Simulation summary

According to r²SCAN+rVV10, Ta_Hf–N_O at the 180° domain wall lying on (100) in the polar Pca21 phase of HfO2 (tetragonal sense reversed at the wall, polar layers in step, q = 0, defect at (0, 0, 0) and (0.25, -0.25, 0.25) of the non-polar parent cell, 3-fold O, 51 Å²/defect of wall, moving wall with O passing the cation plane) (remark: not checked against measurements; the wall slides freely from some places) has an overall barrier to wall passage through the defect, lower-barrier direction of 0.279 eV and a ΔE_barrier for the DW to pass the defect, overall, harder direction of 0.327 eV.